hexagonal manganese monotelluride | PBE | largest spin moment on one atom: 3.987 μB | mean Fermi velocity: 2.919 10⁵ m/s; vs observed: ordered moment = 5 μB (NiAs type, for Mn)
Ag2ZnSiS4 in P-3m1, No. 164 | PBE+D3(BJ) | density: 4.825 g/cm³ | mean distance to the nearest neighbour: 2.345 Å | lattice constant a: 3.443 Å | lattice constant c: 14.67 Å | mean distance from the S site to its first shell of neighbours: 2.378 Å; vs observed: Ag2ZnSiS4 (monoclinic, Pc): density = 4.366 g/cm³ (calculated from X-ray cell)